Calculated properties

At the PBEsol ΔSCF on r²SCAN+rVV10 geometries level, a surface Mg atom (bonded to 5 O; 2.2 Å below the adsorbate-free surface's top heavy atom) beside intact adsorbed SiH2Cl2 on bare MgO(100) (coverage 0.71 per nm²) (remark: its lab check passed, but had no case like this; a bond of the surface opens) shows a ΔBE(Mg 2p3/2) vs. the substrate peak of 0.47 eV.

At the r²SCAN+rVV10 level, the 4-cation-layer rutile (P42/mnm) TiO2(101) slab in vacuum (adsorbate-free) (remark: not checked against measurements; these methods wrongly put other TiO2 phases below rutile) shows an energy above the bulk P42/mnm rutile phase of 559.2 meV per cation.

According to r²SCAN on HSE06 geometries, As substituting for Al in α-aluminum(III) oxide (charge +1, spin 1/2, about C3 symmetry, nucleus: Al with 6 O at 1.85 to 1.97 Å, 3.54 Å from the atom with the most spin, mean of 3 alike) (remark: this charge is never the stable one; the sign means little, as η is near 1) has a ²⁷Al quadrupolar coupling constant of 1.90 MHz.

At the r²SCAN + T-matrix and Boltzmann transport level, interstitial F in ZnInGaO4 (R3m) (ordered model, charge -1, no free-carrier scattering, 1e20 defects/cm³, averaged over directions) (remark: this method missed its lab check on dopants that give free carriers; the defect's scattering is probably a little low; the real, disordered material conducts heat much less well) shows a κ_L (300 K, massless defect, IFC perturbation only) of 21.7 W/(m K).

According to r²SCAN-D4//PBE0-D3(BJ), the gas-phase reaction AlBr3 → AlBr2 + Br (remark: not checked against measurements) has an enthalpy change for the reaction at 298 K of 399.0 kJ mol⁻¹.

According to rev-vdW-DF2, the reaction Al(CH3)Cl2* → Al(CH3)Cl* + Cl* on Mo(110) (remark: this method missed its lab check; no saddle, as the path falls straight to the products; a reactant or product has no intact minimum; further bonds break past the saddle) has a peak energy of the proposed reaction pathway with respect to the gaseous reactant of -2.45 eV.

At the binary-encounter-Bethe (BEB) theory on Hartree-Fock orbitals with an ωB97M-V threshold level, gaseous Co(SiCl3) (name: (trichlorosilyl)cobalt) (remark: not checked against measurements; Hartree-Fock's electronic state may differ from DFT's) shows a σ_ion (total, electron impact, 10 eV) of 0.202 Å², a σ_ion (total, electron impact, 12 eV) of 0.676 Å², a σ_ion (total, electron impact, 15 eV) of 2.68 Å², a σ_ion (total, electron impact, 20 eV) of 6.47 Å², a σ_ion (total, electron impact, 30 eV) of 11.2 Å² and a σ_ion (total, electron impact, 50 eV) of 15.0 Å².

At the transition-state theory on optB88-vdW//r²SCAN+rVV10 level, the reaction Ru(EtCp)(NC4H4) → Ru(EtCp)* + NC4H4* (Ru(EtCp)(NC4H4) = (ethylcyclopentadienyl)(pyrrolyl)ruthenium) at a full inhibitor layer of butanethiol (bound by BuSH → C4H9S* + ½ H2; 5.7 per nm²) on Ru(0001) (clean surface) (1.57 nm² surface unit cell, gas-phase pressure of 10 Pa) (remark: not checked against measurements; from a constrained structure, not a true saddle; the final products' energy is unknown; the inhibitors move aside, over an unknown barrier; with estimated vibrations) shows a log10 of the net rate per site in s⁻¹ at 150 °C, ignoring competing reactions of -66.3, a log10 of the net rate per site in s⁻¹ at 250 °C, ignoring competing reactions of -53.9 and a log10 of the net rate per site in s⁻¹ at 350 °C, ignoring competing reactions of -45.4.

According to r²SCAN on HSE06 geometries, interstitial Sc in diamond cubic Si (Fd-3m) (charge 0, spin 3/2, about Td symmetry, nucleus: Si with 4 Si at 2.35 Å, 9.73 Å from the atom with the most spin, mean of 12 alike) (remark: the ground state is unsure; sensitive to the k-mesh) has a Voronoi spin population of the atom of 0.003 electrons.

At the r2SCAN meta-GGA level, polar orthorhombic ZrO2 (space group 29) with cation-site Al at 6.25% and compensating O vacancies on 1.56% of the O sublattice (fully relaxed Zr30Al2O63 supercell, one special quasi-random structure) (remark: not checked against measurements) shows a direction-averaged optical permittivity of 4.91.

According to rev-vdW-DF2 on r²SCAN+rVV10 geometries, lone palladium atom on a free-standing one-layer 1H-WSe2 membrane with a top-side Se vacancy dimer (remark: not checked against measurements) has an energy barrier for penetration through the sheet from above, measured from the landing site of 4.35 eV and an energy barrier for penetration through the sheet from below, measured from the landing site of 2.11 eV.

According to r2SCAN meta-GGA, an In atom (bonded to 5 O; 2.96 Å from the defect) at interstitial H (charge -1; as H on metal; nearest metals Zn at 1.6 Å, Ga at 1.8 Å, In at 3.0 Å, In at 3.2 Å and Zn at 3.3 Å) in a-InGaZnO (In:Ga:Zn = 2:1:1) (remark: not checked against measurements; a learned potential made the glass; usually not the lowest form at this charge; without the cell's charged background, about 0.2 eV higher per unit of positive charge; with the core hole its sign may differ) has an initial-state contribution to the In 1s binding energy shift from the average over In atoms in the defect-free film of -0.23 eV and an In 1s BE shift (initial state only, same atom, defective minus pristine) of 0.08 eV.